First-principles data

Crystal; Space group; Method; Average volume per atom [Å3/atom]
MgMo2O4; Fd-3m; HSE06; 11.6
hexagonal W2RuC; P6_3/mmc; r2SCAN; 12.7
tetragonal MgCoN; P4_2/mmc; PBEsol; 11.5
orthorhombic BiGa3O6; Pbca; r²SCAN+rVV10; 11.9
triclinic GaSnTaS5; P-1; r²SCAN+rVV10; 22.4
monoclinic CuPd2F6; P2_1/c; r2SCAN; 13.2
hexagonal Mn2Ga; P6_3/mmc; r2SCAN; 14.6
tetragonal ThFe2GeC; P4mm; r2SCAN; 16.8